First-principles data

Within PET-MAD-S 1.6 (machine-learned potential), ordered In0.75Ga0.25P0.5Sb0.5 (Pmm2, no. 25) is found to have a shear modulus (VRH average) of 26.75 GPa, a VRH-averaged elastic modulus E of 68.87 GPa, a polycrystalline Poisson's ratio ν (Hill average) of 0.287, an empirically estimated Vickers hardness of 4.039 GPa, an isotropic aggregate VP of 4.142 km s⁻¹ and a polycrystalline transverse sound velocity of 2.263 km s⁻¹.